Computed values

Pt9Sn2Zn [P4/mmm, #123], substitutional Bi on the Sn site, on 1 of 8 sublattice sites
functional: optB88-vdW
remark: doubtful: it includes the strain energy of another functional's geometry
ΔE_sub: 1.3 eV

CaMg2Pt [Pnma, #62], neutral Ca on the Pt site, 32-atom host supercell, chemical potentials taken from the elemental phases
functional: mBEEF
remark: doubtful: it includes the strain energy of another functional's geometry
formation energy: 4.7 eV

In6Ni3Pd [P3m1, #156], (11-20)-oriented surface, 4.4 Å thick film
functional: r2SCAN
surface energy per unit area: 1.0 J/m^2

C4HfNb2Ta [R3m, #160], (11-20)-oriented surface, 7.9 Å thick film
functional: r2SCAN
surface energy per unit area: 3.4 J/m^2